Simulation summary

Crystal  Space group  Method  Volume [Å³/atom]
Sr2SeH2  I4/mmm  DFT (r2SCAN)  20